Calculated properties

LaPdAuGe2 (P4/nmm), (100) surface, 6.6 Å thin film / HSE06 (remark: doubtful: it includes the strain energy of another functional's geometry) / surface energy: 1.2 J/m²